Calculated properties

A Ta_Hf-Al_Hf pair in monoclinic HfO2 (charge -1, spin 1/2, about C1 symmetry, nucleus: Hf with 7 O at 2.03 to 2.25 Å, 3.38 Å from the atom with the most spin) was studied in DFT-HSE06 (remark: hardly checked against measurements for such a metal; the isotropic part lacks core polarization), where its Hf-177 isotropic HFCC equals 23.7 MHz and its ¹⁷⁷Hf anisotropic hyperfine parameter b (A∥ = a + 2b) equals -0.48 MHz. A W_Hf-Sr_Hf pair in ordered Hf0.5Zr0.5O2 (space group Pc) (polar orthorhombic phase, Hf and Zr in alternate (001) planes, charge +1, spin 1/2, about C1 symmetry, nucleus: Hf with 7 O at 2.03 to 2.27 Å, 2.08 Å from the atom with the most spin) was studied in DFT-HSE06 (remark: this charge is never the stable one; the isotropic part lacks core polarization), where its Hf-177 isotropic HFCC equals -25.8 MHz and its ¹⁷⁷Hf anisotropic hyperfine parameter b (A∥ = a + 2b) equals -0.82 MHz. A Si_Hf-Si_Hf pair in zircon-type HfSiO4 (charge +1, spin 1/2, about C1 symmetry, nucleus: Hf with 8 O at 1.98 to 2.35 Å, 2.35 Å from the atom with the most spin) was studied in PBEsol on HSE06 geometries (remark: the isotropic part lacks core polarization), where its Hf-177 isotropic HFCC equals -9.94 MHz and its ¹⁷⁷Hf anisotropic hyperfine parameter b (A∥ = a + 2b) equals -0.41 MHz.